DFT results

| Formula | System | Theory | Remark | Quadrupole coupling C_Q of ¹⁷O [MHz] |
|---|---|---|---|---|
| InGaZnO4 with an amorphous structure | O atom (bonded to 1 In, 1 Ga and 3 Zn; 2.61 Å from the defect) at an O vacancy holding two H (charge 0; as two H on metals; the missing O was bonded to 1 Ga and 3 Zn; nearest metals Zn at 1.7 Å, Zn at 1.9 Å, Zn at 2.5 Å, Ga at 3.1 Å and In at 3.4 Å) | HSE06 on r2SCAN geometries | such values missed their lab check; a learned potential made the glass; the sign means little, as η is near 1 | -2.32 |